HfVInC in P63mc | DFT-r2SCAN | plasma energy: 2.66 eV | square root of the mean-square Fermi velocity: 3.10 ×10⁵ m/s | ρ·λ: 24.6 ×10⁻¹⁶ Ω m² | minimum plasma energy ħω_p: 1.24 eV | Drude plasma energy (maximum over directions): 3.14 eV | ρ0λ along the best axis: 17.9 ×10⁻¹⁶ Ω m²
Ca₂FeNPd in P4/mmm, no. 123 | DFT-r2SCAN | plasma energy: 1.88 eV | square root of the mean-square Fermi velocity: 4.48 ×10⁵ m/s | ρ·λ: 66.6 ×10⁻¹⁶ Ω m² | minimum plasma energy ħω_p: 1.67 eV | Drude plasma energy (maximum over directions): 2.23 eV | ρ0λ along the best axis: 54.1 ×10⁻¹⁶ Ω m²
Cu₃La₂Ni₂ in C2/m, no. 12 | DFT-r2SCAN | plasma energy: 3.38 eV | square root of the mean-square Fermi velocity: 3.83 ×10⁵ m/s | ρ·λ: 17.6 ×10⁻¹⁶ Ω m² | minimum plasma energy ħω_p: 2.59 eV | Drude plasma energy (maximum over directions): 3.88 eV | ρ0λ along the best axis: 13.3 ×10⁻¹⁶ Ω m²
AlAu₆Sr in R3̄m, no. 166 | DFT-r2SCAN | plasma energy: 4.55 eV | square root of the mean-square Fermi velocity: 9.36 ×10⁵ m/s | ρ·λ: 23.4 ×10⁻¹⁶ Ω m² | minimum plasma energy ħω_p: 2.24 eV | Drude plasma energy (maximum over directions): 5.34 eV | ρ0λ along the best axis: 17.1 ×10⁻¹⁶ Ω m²
Co₂Ir₃Rh₄ in C2/m, no. 12 | DFT-r2SCAN | plasma energy: 3.58 eV | square root of the mean-square Fermi velocity: 2.59 ×10⁵ m/s | ρ·λ: 11.1 ×10⁻¹⁶ Ω m² | minimum plasma energy ħω_p: 3.24 eV | Drude plasma energy (maximum over directions): 3.95 eV | ρ0λ along the best axis: 9.30 ×10⁻¹⁶ Ω m²
BiPPd₆Sr₂ in Pmmn, no. 59 | DFT-r2SCAN | plasma energy: 3.11 eV | square root of the mean-square Fermi velocity: 5.46 ×10⁵ m/s | ρ·λ: 29.8 ×10⁻¹⁶ Ω m² | minimum plasma energy ħω_p: 1.63 eV | Drude plasma energy (maximum over directions): 3.66 eV | ρ0λ along the best axis: 21.5 ×10⁻¹⁶ Ω m²
AlAsRu₂ in P4/mmm, no. 123 | DFT-r2SCAN | plasma energy: 5.55 eV | square root of the mean-square Fermi velocity: 8.07 ×10⁵ m/s | ρ·λ: 13.5 ×10⁻¹⁶ Ω m² | minimum plasma energy ħω_p: 5.40 eV | Drude plasma energy (maximum over directions): 5.85 eV | ρ0λ along the best axis: 12.9 ×10⁻¹⁶ Ω m²
Hf₃Si₄Y₂ in P2₁/c, no. 14 | DFT-r2SCAN | plasma energy: 2.17 eV | square root of the mean-square Fermi velocity: 2.38 ×10⁵ m/s | ρ·λ: 26.8 ×10⁻¹⁶ Ω m² | minimum plasma energy ħω_p: 1.98 eV | Drude plasma energy (maximum over directions): 2.27 eV | ρ0λ along the best axis: 24.7 ×10⁻¹⁶ Ω m²
Sc4Ru5In in P4/mmm | DFT-r2SCAN | plasma energy: 5.66 eV | square root of the mean-square Fermi velocity: 4.82 ×10⁵ m/s | ρ·λ: 8.99 ×10⁻¹⁶ Ω m² | minimum plasma energy ħω_p: 3.75 eV | Drude plasma energy (maximum over directions): 6.40 eV | ρ0λ along the best axis: 7.30 ×10⁻¹⁶ Ω m²
beta-NNb₂ | DFT-r2SCAN | plasma energy: 3.88 eV | square root of the mean-square Fermi velocity: 4.56 ×10⁵ m/s | ρ·λ: 15.2 ×10⁻¹⁶ Ω m² | minimum plasma energy ħω_p: 3.55 eV | Drude plasma energy (maximum over directions): 4.48 eV | ρ0λ along the best axis: 11.8 ×10⁻¹⁶ Ω m²
Al₄CaCu₂ in Pnma, no. 62 | DFT-r2SCAN | plasma energy: 4.30 eV | square root of the mean-square Fermi velocity: 6.21 ×10⁵ m/s | ρ·λ: 17.9 ×10⁻¹⁶ Ω m² | minimum plasma energy ħω_p: 2.98 eV | Drude plasma energy (maximum over directions): 5.87 eV | ρ0λ along the best axis: 10.7 ×10⁻¹⁶ Ω m²
AgAl₇ in P1̄, no. 2 | DFT-r2SCAN | plasma energy: 8.72 eV | square root of the mean-square Fermi velocity: 11.3 ×10⁵ m/s | ρ·λ: 7.83 ×10⁻¹⁶ Ω m² | minimum plasma energy ħω_p: 8.64 eV | Drude plasma energy (maximum over directions): 8.80 eV | ρ0λ along the best axis: 7.68 ×10⁻¹⁶ Ω m²
BiSn5Se6 in C2/m | r2SCAN+rVV10 | plasma energy: 3.43 eV | square root of the mean-square Fermi velocity: 6.91 ×10⁵ m/s | ρ·λ: 30.8 ×10⁻¹⁶ Ω m² | minimum plasma energy ħω_p: 2.63 eV | Drude plasma energy (maximum over directions): 4.43 eV | ρ0λ along the best axis: 19.5 ×10⁻¹⁶ Ω m²
IrLaPt in P6̄m2, no. 187 | DFT-r2SCAN | plasma energy: 1.52 eV | square root of the mean-square Fermi velocity: 2.75 ×10⁵ m/s | ρ·λ: 74.2 ×10⁻¹⁶ Ω m² | minimum plasma energy ħω_p: 1.48 eV | Drude plasma energy (maximum over directions): 1.61 eV | ρ0λ along the best axis: 66.2 ×10⁻¹⁶ Ω m²
Au₄Ba₃Ca₂Mg₂ in P3̄m1, no. 164 | DFT-r2SCAN | plasma energy: 2.97 eV | square root of the mean-square Fermi velocity: 4.53 ×10⁵ m/s | ρ·λ: 28.0 ×10⁻¹⁶ Ω m² | minimum plasma energy ħω_p: 2.46 eV | Drude plasma energy (maximum over directions): 3.20 eV | ρ0λ along the best axis: 25.2 ×10⁻¹⁶ Ω m²
Ga₂GeZr₅ in I4/mcm, no. 140 | DFT-r2SCAN | plasma energy: 2.32 eV | square root of the mean-square Fermi velocity: 2.46 ×10⁵ m/s | ρ·λ: 26.6 ×10⁻¹⁶ Ω m² | minimum plasma energy ħω_p: 2.24 eV | Drude plasma energy (maximum over directions): 2.36 eV | ρ0λ along the best axis: 25.0 ×10⁻¹⁶ Ω m²
AgAu₁₂Pd₃ in P4/mmm, no. 123 | DFT-r2SCAN | plasma energy: 6.90 eV | square root of the mean-square Fermi velocity: 9.75 ×10⁵ m/s | ρ·λ: 10.7 ×10⁻¹⁶ Ω m² | minimum plasma energy ħω_p: 6.81 eV | Drude plasma energy (maximum over directions): 7.07 eV | ρ0λ along the best axis: 10.1 ×10⁻¹⁶ Ω m²
IrRhTi in P6₃/mmc, no. 194 | DFT-r2SCAN | plasma energy: 4.19 eV | square root of the mean-square Fermi velocity: 4.58 ×10⁵ m/s | ρ·λ: 14.5 ×10⁻¹⁶ Ω m² | minimum plasma energy ħω_p: 3.53 eV | Drude plasma energy (maximum over directions): 5.27 eV | ρ0λ along the best axis: 10.2 ×10⁻¹⁶ Ω m²
ScTi2InC in P4/mmm | DFT-r2SCAN | plasma energy: 2.81 eV | square root of the mean-square Fermi velocity: 3.17 ×10⁵ m/s | ρ·λ: 20.3 ×10⁻¹⁶ Ω m² | minimum plasma energy ħω_p: 2.35 eV | Drude plasma energy (maximum over directions): 3.01 eV | ρ0λ along the best axis: 17.1 ×10⁻¹⁶ Ω m²
Ca₃Mg₄Pd₄ in Immm, no. 71 | DFT-r2SCAN | plasma energy: 4.05 eV | square root of the mean-square Fermi velocity: 5.73 ×10⁵ m/s | ρ·λ: 18.8 ×10⁻¹⁶ Ω m² | minimum plasma energy ħω_p: 3.56 eV | Drude plasma energy (maximum over directions): 4.49 eV | ρ0λ along the best axis: 15.4 ×10⁻¹⁶ Ω m²
AlAu₄Ga₂La in R3̄m, no. 166 | DFT-r2SCAN | plasma energy: 4.97 eV | square root of the mean-square Fermi velocity: 7.40 ×10⁵ m/s | ρ·λ: 15.9 ×10⁻¹⁶ Ω m² | minimum plasma energy ħω_p: 3.61 eV | Drude plasma energy (maximum over directions): 5.53 eV | ρ0λ along the best axis: 13.6 ×10⁻¹⁶ Ω m²
VPd2Cu2 in C2/m | DFT-r2SCAN | plasma energy: 1.75 eV | square root of the mean-square Fermi velocity: 2.20 ×10⁵ m/s | ρ·λ: 39.8 ×10⁻¹⁶ Ω m² | minimum plasma energy ħω_p: 1.55 eV | Drude plasma energy (maximum over directions): 2.02 eV | ρ0λ along the best axis: 32.3 ×10⁻¹⁶ Ω m²
Pd2SnBi in Pbcm | DFT-r2SCAN | plasma energy: 5.01 eV | square root of the mean-square Fermi velocity: 6.48 ×10⁵ m/s | ρ·λ: 14.2 ×10⁻¹⁶ Ω m² | minimum plasma energy ħω_p: 4.88 eV | Drude plasma energy (maximum over directions): 5.11 eV | ρ0λ along the best axis: 14.0 ×10⁻¹⁶ Ω m²
B₂CoIrSr in I4̄m2, no. 119 | DFT-r2SCAN | plasma energy: 2.10 eV | square root of the mean-square Fermi velocity: 3.90 ×10⁵ m/s | ρ·λ: 47.3 ×10⁻¹⁶ Ω m² | minimum plasma energy ħω_p: 1.73 eV | Drude plasma energy (maximum over directions): 2.26 eV | ρ0λ along the best axis: 41.1 ×10⁻¹⁶ Ω m²